DFT results

| compound | system | functional | remark | N–N bond length [angstrom] | harmonic frequency of the defect's highest localized mode with the host clamped [cm^-1] | average net Bader charge on that N [e] |
|---|---|---|---|---|---|---|
| an interstitial N2 molecule in amorphous In-Ga oxide (In:Ga = 1:2) | charge 0, as an N2 molecule, with N bonded to In at 2.56 Å, and N bonded to no metal | DFT-r2SCAN | a learned potential made the glass | 1.094 | 2371 | -0.06 |
| molecular N2 at an interstitial site in a-Ga-Zn-O (Ga:Zn atomic ratio 1:5) | 0 charge state, N2 molecule, neither N coordinated to a metal cation | DFT-r2SCAN | a learned potential made the glass | 1.099 | 2323 | -0.07 |
| N2 molecule at an interstitial site in amorphous InGaZnO with an In:Ga:Zn ratio of 4:1:1 | charge 0, as an N2 molecule, with N bonded to In at 2.43 Å, and N bonded to no metal | DFT-r2SCAN | a learned potential made the glass | 1.094 | 2369 | -0.06 |
| N2 molecule at an interstitial site in amorphous InGaZnO with an In:Ga:Zn ratio of 2:1:2 | charge 0, as an N2 molecule, with N bonded to no metal, and N bonded to Zn at 2.34 Å | DFT-r2SCAN | a learned potential made the glass | 1.096 | 2351 | -0.07 |
| N2 molecule at an interstitial site in amorphous InGaZnO with an In:Ga:Zn ratio of 1:1:2 | 0 charge state, N2 molecule, neither N coordinated to a metal cation | DFT-r2SCAN | a learned potential made the glass | 1.097 | 2362 | -0.04 |
| molecular N2 at an interstitial site in a-In-Zn-O (In:Zn atomic ratio 1:1) | charge 0, as an N2 molecule, with N bonded to Zn at 2.22 Å, and N bonded to no metal | DFT-r2SCAN | a learned potential made the glass | 1.097 | 2335 | -0.08 |
| molecular N2 at an interstitial site in a-Ga-Zn-O (Ga:Zn atomic ratio 1:1) | 0 charge state, N2 molecule, neither N coordinated to a metal cation | DFT-r2SCAN | a learned potential made the glass | 1.094 | 2393 | -0.03 |
| N2 molecule at an interstitial site in amorphous InGaZnO with an In:Ga:Zn ratio of 3:2:1 | 0 charge state, N2 molecule, neither N coordinated to a metal cation | DFT-r2SCAN | a learned potential made the glass | 1.093 | 2399 | -0.03 |